1. InP (F-43m) with Zr on 3.12% of the In sites (6.1×10²⁰ cm⁻³), periodic array of neutral dopants, at the undoped r2SCAN+rVV10 lattice, a competing form, site symmetry -43m: r2SCAN (remark: not checked against measurements) relative energy ΔE with respect to the lowest-energy configuration of site symmetry -42m 0.04 eV, average Zr nearest-neighbor distance 2.543 angstrom, magnitude of the Zr off-centring from the lattice site 0.00 angstrom, total spin moment per impurity 0.93 Bohr magnetons
2. GaAs (F-43m) with Ti on 3.12% of the Ga sites (6.9×10²⁰ cm⁻³), periodic array of neutral dopants, at the undoped r2SCAN lattice, a competing form, site symmetry -43m: r2SCAN (remark: not checked against measurements) relative energy ΔE with respect to the lowest-energy configuration of site symmetry -42m 0.10 eV, average Ti nearest-neighbor distance 2.499 angstrom, magnitude of the Ti off-centring from the lattice site 0.00 angstrom, total spin moment per impurity 1 Bohr magnetons